DFT results

α-cristobalite SiO₂(101) with single silanols (one OH per surface Si) at 4.9 per nm², reaction O-H* + Co(EtCp)2 → O-Co(EtCp)* + EtCpH (first ligand exchange), 1.63 nm² slab cell by r2SCAN+rVV10 (remark: this method missed its lab check on barriers; a spin crossing wasn't calculated; its electronic state is in doubt) => overall reaction barrier, maximum energy rise from any state to a subsequent state, including product desorption 1.62 eV